Computed values

We ran r2SCAN+rVV10 on PdSiSe3 in Cmmm and found that its formation energy per atom is -0.43 eV per atom.

When Sr5As2S2 in C2/m is calculated with r2SCAN meta-GGA, the formation energy per atom is -1.76 eV per atom.